Calculated properties

- polar orthorhombic (Pca21) Hf0.5Zr0.5O2 with Ti on 25% of the cation sites, stress-free, one quasi-random Hf12Zr12Ti8O64 cell, uniform polarization reversal with the polar and spacer layers swapping roles: DFT (PBEsol) (remark: the same calculation in r2SCAN+rVV10 missed its lab check; real films switch at far lower fields) intrinsic coercive field from the path's steepest slope (forward) 4.6 MV/cm, intrinsic coercive field from the path's steepest slope (backward) 7.5 MV/cm
- bare Al(111) following hydrogen adsorption, 10.9 × 10¹⁴ cm⁻² H added, surface unit cell of 0.83 nm²: RPBE//r²SCAN+rVV10 (remark: a rebuilt layer, which a real surface needn't reach; r2SCAN+rVV10 missed its lab check on level shifts) work function 4.11 eV, change in work function from the unmodified surface 0.09 eV
- gas-phase PHBr fragmenting into PH and atomic bromine: r²SCAN-D4//ωB97X-D3(BJ) (remark: not checked against measurements) bond dissociation energy at 0 K 2.83 eV
- diamond cubic Si [Fd-3m], pair made of substitutional In and an interstitial C atom, charge 0, spin 1/2, about Cs symmetry, nucleus: Si with 4 Si at 2.33 to 2.36 Å, 3.41 Å from the atom with the most spin, mean of 2 alike: DD-PBE0 on HSE06 geometries (remark: sensitive to the k-mesh; the isotropic part lacks core polarization) isotropic ²⁹Si hyperfine coupling a -24.4 MHz, axial ²⁹Si hyperfine coupling b (A∥ = a + 2b) -5.57 MHz
- gaseous BF2(OH2)⁻, singlet, in loosely held pieces, anion of: aquadifluoroboron: ωB97X-D3(BJ) zero-point energy 0.794 eV, lowest harmonic wavenumber 54 cm-1, highest harmonic wavenumber 3882 cm-1
- two-atom system of uncharged Co and Y in free space, lowest state found, E(AB) − E(A) − E(B): scalar-relativistic Hartree-Fock (remark: not checked against measurements) interaction energy (2 Å apart) 3.234 eV
- Si2N2O [Cmc21], pair made of O-site F and O-site F, charge 0, C1 symmetry, atom: the defect's F with the shorter distance to its nearest Si, with 1 Si as neighbours: RPBE at r²SCAN's lattice single-atom (Einstein) wavenumber (stiffest axis, with all other atoms held) 458 cm-1
- t-HfO2 (space group P42/nmc) co-doped with 6.25% La and 6.25% Y on cation sites plus 3.12% compensating V_O per O site, stress-free, Hf28La2Y2O62 SQS supercell, one configuration: HSE06 on r²SCAN+rVV10 geometries (remark: not checked against measurements; the tetragonal cell is distorted, and is tetragonal only on average) highest filled level relative to the polar Pca21 phase's (aligned at the anions) -0.07 eV, lowest empty level relative to the polar Pca21 phase's (aligned at the anions) 0.40 eV
- Be on the Al site at the 180° domain boundary on the (10-10) plane in wurtzite AlN, zigzag inversion domain boundary (IDB*), charge state q = -1, one defect per 185 Å² of wall, planar wall motion: r²SCAN+rVV10 (remark: not checked against measurements; uncorrected for its images' field, which can attract the wall) barrier for the wall to step through the defect (easier direction) 5.440 eV, barrier for the wall to step through the defect (harder direction) 5.637 eV, highest overall climb for the wall to pass the defect (easier direction) 6.195 eV, highest overall climb for the wall to pass the defect (harder direction) 6.195 eV
- gaseous YH(vinyl)2, name: hydridodivinylyttrium: B2GP-PLYP-D3(BJ)//ωB97X-D3(BJ) (remark: not checked against measurements) vertical ionization energy 8.83 eV, adiabatic ionization energy (the cation is rearranged) 5.50 eV, vertical electron affinity 0.22 eV, adiabatic electron affinity 0.50 eV, anion vertical detachment energy 0.69 eV
- N2O adsorbed on bare Ti(0001), coverage 0.84 per nm², intact: r²SCAN+rVV10 (remark: this method missed its lab check; the slab's magnetism is unchecked; the slab's magnetism is probably much exaggerated; at best metastable, as a reacted form is lower in r2SCAN+rVV10) adsorption energy (negative if bound) -4.78 eV
- cleavage of the Ga–As bond by H3PO4 in water for the GaCl2(H2O)-AsH2 cluster model of GaAs, microsolvated by 3 extra waters, 1 mol/L etchant, metal binds the entering ligand first: LC-ωPBE-D3(BJ)/SMD//B3LYP-D4 (remark: this method missed its lab check; the metal has fewer neighbors than in many solids, so may react far more easily than its film; the metal may hold too few waters; ωB97M-V's barriers on metals are below measured ones) Gibbs energy barrier at 25 °C (largest rise from the reactants or any minimum reached first) 46.0 kJ/mol, log10 of the Eyring rate per bond in s⁻¹ (25 °C, 1 mol/L of etchant) 4.7
- Br-doped Pd(111) (one substitutional dopant, site 2.3 Å below the surface): RPBE on rescaled rev-vdW-DF2 geometries (remark: the same calculation in rev-vdW-DF2 missed its lab check on pure metals) substitution energy (Br taken from gaseous HBr minus ½ H2, Pd returned to solid Pd) 1.96 eV, segregation energy (from the like site 4.5 Å deep, negative if this site is favored) -0.01 eV
- gas-phase EI fragmentation pathway IrBr(CO)2 + e⁻ → [IrBr(CO)]⁺ + CO + 2e⁻: ωB97M-V//ωB97X-D3(BJ) (remark: not checked against measurements) thermochemical threshold energy at 0 K 11.28 eV
- a-InGaZnO (In:Ga:Zn = 1:1:2), O atom (bonded to 1 In, 2 Ga and 1 Zn; 2.87 Å from the defect) at interstitial H (charge -1; as a hydroxyl; nearest metals Ga at 2.5 Å, In at 2.7 Å, Ga at 2.8 Å, In at 3.0 Å and Zn at 3.1 Å): r2SCAN meta-GGA (remark: such values missed their lab check; a learned potential made the glass; the structure isn't a minimum in HSE06; metals trap two of the electrons, and in HSE06 such forms are almost never as stable as charge +1; includes a lasting rearrangement of the glass) quadrupole coupling C_Q of ¹⁷O 2.60 MHz, field-gradient asymmetry η 0.66
- amorphous Si3N4 with 4.3 NH2 and 4.3 NH per nm², bis(ethylbenzene)molybdenum adsorbed on a full inhibitor layer of butanal (bound by butanal → C4H8O*; 0.9 per nm²), 1.16 nm² cell: ωB97M-V//r²SCAN+rVV10 (remark: not checked against measurements; crowded by its periodic images; one patch of a glass that a learned potential made; the slab has a lower form) molecular adsorption energy (negative if bound) -1.31 eV